{"formula": "diamond cubic Si", "sg": "#227", "case": "complex of a substitutional Ge atom and a substitutional Zn atom (Ge_Si–Zn_Si), charge -1, spin 1/2, about Cs symmetry, nucleus: Si with 4 Si at 2.36 Å, 3.81 Å from the atom with the most spin, mean of 2 alike", "xc": "r²SCAN on HSE06 geometries", "remark": "sensitive to the k-mesh; the isotropic part lacks core polarization", "isotropic hyperfine constant a(²⁹Si) [MHz]": -19.5, "silicon-29 dipolar hyperfine coupling constant (A∥ − A_iso)/2 [MHz]": -4.68}